alpha-GeSe (Pnma), interstitial Pt; r2SCAN+rVV10 (remark: this charge state isn't settled); shortest Pt–Ge separation, defect charge +2 2.39 angstrom; shortest Pt–Se separation, defect charge 0 2.39 angstrom